Calculated properties

| formula | space group | system | functional | remark | result |
|---|---|---|---|---|---|
| Zr3SeTe5 | No. 156 | neutral Va_Te defect (site 5 of 5), 36-atom cell, from the pure elements | HSE06+D3(BJ) | doubtful: it includes the strain energy of another functional's geometry | defect formation energy 3.85 eV |
| Cd3SnSe4 | No. 121 | (100)-oriented surface, 9.4 Å film | N12 | doubtful: it includes the strain energy of another functional's geometry | surface energy 0.52 J/m2 |
| tungsten(IV) telluride | No. 187 | - | r2SCAN | doubtful | hole mass (harmonic mean over directions) 0.588 m_e |
| VPd3 | No. 221 | (111)-oriented surface, 4.4 Å film | r²SCAN+rVV10 | - | density of states within about 0.2 eV of the Fermi level 0.797 states/eV per atom; spin polarisation near the Fermi level 61.29 %; largest spin moment on one atom 2.026 μB |
| CaPd4Bi2 | No. 136 | (100)-oriented surface, 4.0 Å film | WC | - | work function 4.22 eV |
| Sc4RhAu2Ag | No. 166 | (11-20)-oriented surface, 4.7 Å film | r2SCAN | - | mean distance to the nearest neighbour 2.666 Å; distance between the film's outermost nuclei 2.415 Å; shortest distance between two atoms 2.570 Å |
| Sc2AuAl3 | P63/mmc | (10-10) surface, 13.9 Å film | PET-OMAD-S (machine-learned potential) | - | surface energy 1.39 J/m2 |
| Ti4AuAsN2 | No. 187 | - | SevenNet-l3i5 (machine-learned potential) | - | energy of formation -1.23 eV/atom |
| La2RhAu3Zn4 | No. 115 | neutral La_Au defect (4-fold site), 30-atom cell, from the pure elements | PET-OMAD-S (machine-learned potential) | - | defect formation energy 0.71 eV |
| LaAg5 | No. 216 | neutral B_i defect, 24-atom cell, La-rich | r2SCAN | - | defect formation energy 2.05 eV |
| SrGaAlS4 | No. 125 | - | rev-vdW-DF2 | - | hole mass (harmonic mean over directions) 0.891 m_e |
| Sc4O | No. 15 | - | optB88-vdW | - | density of states within about 0.4 eV of the Fermi level 1.420 states/eV per atom |